the gas-phase dissociative electron attachment e⁻ + Ge(CH2tBu)Cl3 → Ge(CH2tBu)Cl2 + Cl⁻ by B2GP-PLYP-D3(BJ)//ωB97X-D3(BJ) (remark: not checked against measurements) => thermochemical onset at 0 K 0.44 eV
gas-phase dissociative ionization e⁻ + GeCp(OH) → GeCp + OH⁺ + 2 e⁻ by B2GP-PLYP-D3(BJ)//ωB97X-D3(BJ) (remark: not checked against measurements) => thermochemical onset at 0 K 17.26 eV
gas-phase DEA reaction SiCl2(NH2) + e⁻ → SiCl(NH2)⁻ + Cl by r2SCAN-D4//ωB97X-D3(BJ) (remark: not checked against measurements) => thermochemical onset at 0 K 2.68 eV
gas-phase dissociative electron attachment e⁻ + YMeCl2 → YMeCl + Cl⁻ by PBE0-D3(BJ)//ωB97X-D3(BJ) (remark: not checked against measurements) => thermochemical onset at 0 K 1.73 eV
gas-phase dissociative electron attachment e⁻ + BCl3(SMe2) → BCl2(SMe2) + Cl⁻ by ωB97M-V//ωB97X-D3(BJ) (remark: not checked against measurements) => thermochemical onset at 0 K 1.24 eV
the gas-phase dissociative ionization e⁻ + IrOF → IrO⁺ + F + 2 e⁻ by B2GP-PLYP-D3(BJ)//ωB97X-D3(BJ) (remark: not checked against measurements) => thermochemical onset at 0 K 14.81 eV
dissociative electron ionisation of an isolated CF3CF=CHF molecule into F⁺, neutral CF3CFCH and 2 outgoing electrons, parent molecule: (Z)-1,2,3,3,3-pentafluoropropene by r2SCAN-D4//ωB97X-D3(BJ) => thermochemical onset at 0 K 22.62 eV
gas-phase dissociative ionization e⁻ + (SiMeCl2)2 → CH3SiClSiCl2CH3⁺ (rearranged) + Cl + 2 e⁻, parent molecule: 1,1,2,2-tetrachloro-1,2-dimethyldisilane by r2SCAN-D4//ωB97X-D3(BJ) (remark: not checked against measurements) => thermochemical onset at 0 K 11.45 eV
the gas-phase dissociative electron attachment e⁻ + SiH(NH2)2 → Si(NH2)2 + H⁻ by ωB97M-V//ωB97X-D3(BJ) (remark: not checked against measurements) => thermochemical onset at 0 K 0.80 eV
the gas-phase ion-pair formation e⁻ + RuCp(SiH3)(CO) → RuCp(SiH3)⁻ + CO⁺ + e⁻ by r2SCAN-D4//ωB97X-D3(BJ) (remark: not checked against measurements; a ground state's spin is unsure) => thermochemical onset at 0 K 15.86 eV
gas-phase electron-impact dissociative ionization e + ZrOF → ZrO⁺ + F + 2e by ωB97M-V//ωB97X-D3(BJ) (remark: not checked against measurements) => thermochemical onset at 0 K 12.96 eV
gas-phase dissociative ionization e⁻ + TeMe(SiH3) → Te(SiH3)⁺ + CH3 + 2 e⁻ by r2SCAN-D4//ωB97X-D3(BJ) (remark: not checked against measurements) => thermochemical onset at 0 K 10.53 eV
gas-phase ion-pair formation e⁻ + InMe(iPr) → InMe⁻ + iPr⁺ + e⁻ by ωB97M-V//ωB97X-D3(BJ) (remark: not checked against measurements) => thermochemical onset at 0 K 7.84 eV
ion-pair production in the gas phase (e + InCl2(PH3) → PH3⁺ + InCl2⁻ + e) by r2SCAN-D4//ωB97X-D3(BJ) (remark: not checked against measurements) => thermochemical onset at 0 K 6.96 eV
gas-phase electron-impact dissociative ionization e + MoCl2I → MoClI⁺ + Cl + 2e by B2GP-PLYP-D3(BJ)//ωB97X-D3(BJ) (remark: not checked against measurements) => thermochemical onset at 0 K 12.21 eV
loss of H⁻ from TiHF on gas-phase electron attachment to leave neutral TiF by ωB97M-V//ωB97X-D3(BJ) (remark: not checked against measurements) => thermochemical onset at 0 K 2.09 eV
the gas-phase ion-pair formation e⁻ + ReOCl → ReO⁺ + Cl⁻ + e⁻ by PBE0-D3(BJ)//ωB97X-D3(BJ) (remark: not checked against measurements; a ground state's spin is unsure) => thermochemical onset at 0 K 9.64 eV
gas-phase dissociative ionization e⁻ + Ta(OEt) → Ta + OEt⁺ (rearranged) + 2 e⁻ by PBE0-D3(BJ)//ωB97X-D3(BJ) (remark: not checked against measurements; includes a large, rough spin-orbit shift; an atom's spin-orbit lowering may be too small) => thermochemical onset at 0 K 10.67 eV
gas-phase DEA channel SnCl4(thf) + e⁻ → SnCl4⁻ + THF, thf: tetrahydrofuran by r2SCAN-D4//ωB97X-D3(BJ) (remark: not checked against measurements) => thermochemical onset at 0 K -2.03 eV
the gas-phase dissociative ionization e⁻ + Si(NEtMe)(OMe)2 → Si(NEtMe)(OMe) + OCH3⁺ (rearranged) + 2 e⁻ by PBE0-D3(BJ)//ωB97X-D3(BJ) (remark: not checked against measurements) => thermochemical onset at 0 K 10.07 eV
gas-phase ion-pair formation e⁻ + SnHMe3 → SnMe3⁺ + H⁻ + e⁻ by PBE0-D3(BJ)//ωB97X-D3(BJ) (remark: not checked against measurements) => thermochemical onset at 0 K 8.83 eV
gas-phase dissociative ionization e⁻ + AlBr3(SMe2) → AlBr3 + Me2S⁺ + 2 e⁻ by CCSD(T)//ωB97X-D3(BJ) (remark: not checked against measurements) => thermochemical onset at 0 K 9.89 eV
gas-phase dissociative ionization e⁻ + WMe → W + CH3⁺ + 2 e⁻ by B2GP-PLYP-D3(BJ)//ωB97X-D3(BJ) (remark: not checked against measurements; a ground state's spin is unsure) => thermochemical onset at 0 K 12.52 eV
the gas-phase dissociative electron attachment e⁻ + Pt(PF3) → Pt + PF3⁻ by CCSD(T)//ωB97X-D3(BJ) (remark: not checked against measurements; includes a large, rough spin-orbit shift; a ground state's spin is unsure) => thermochemical onset at 0 K 3.46 eV
gas-phase dissociative ionization e⁻ + SnCl(OEt) → SnCl⁺ + OEt + 2 e⁻ by r2SCAN-D4//ωB97X-D3(BJ) (remark: not checked against measurements; a structure keeps a stray imaginary mode) => thermochemical onset at 0 K 10.53 eV
gas-phase dissociative ionization e⁻ + nPrCOOH → CH3CH2CH2CO2⁺ (as loosely held pieces) + H + 2 e⁻, parent molecule: butyric acid by B2GP-PLYP-D3(BJ)//ωB97X-D3(BJ) (remark: this method's mean absolute error is over its lab check's limit) => thermochemical onset at 0 K 10.73 eV
gas-phase dissociative attachment (e + Ti(SH)2 → SH + Ti(SH)⁻) by CCSD(T)//ωB97X-D3(BJ) (remark: not checked against measurements) => thermochemical onset at 0 K 2.65 eV
electron-impact fragmentation of HfCl3I gas into the cation HfCl2I⁺ and the atomic anion Cl⁻ by ωB97M-V//ωB97X-D3(BJ) (remark: not checked against measurements) => thermochemical onset at 0 K 9.27 eV
gas-phase electron-impact dissociative ionization e + TeO2Br → TeOBr⁺ + O + 2e by PBE0-D3(BJ)//ωB97X-D3(BJ) (remark: not checked against measurements) => thermochemical onset at 0 K 11.44 eV
gas-phase ion-pair formation e⁻ + nBuNH2 → CH3CH2CH2CHNH2⁺ + H⁻ + e⁻, parent molecule: butylamine by ωB97M-V//ωB97X-D3(BJ) (remark: not checked against measurements) => thermochemical onset at 0 K 8.54 eV
reaction GaCl2(OH2)(g) + e⁻ → GaCl2⁺(g) + H2O(g) + 2e⁻ by PBE0-D3(BJ)//ωB97X-D3(BJ) (remark: not checked against measurements) => thermochemical onset at 0 K 8.75 eV
gas-phase dissociative ionization e⁻ + Si2H5(NiPr2) → SiH3SiHN(CH(CH3)2)2 + H⁺ + 2 e⁻, parent molecule: (diisopropylamino)disilane by PBE0-D3(BJ)//ωB97X-D3(BJ) (remark: not checked against measurements) => thermochemical onset at 0 K 17.05 eV